Calculated properties

gaseous Nb(NtBu)Cl3⁻, doublet, anion of: (tert-butylimido)trichloroniobium; ωB97X-D3(BJ); maximum Cl-Nb-N angle 116 deg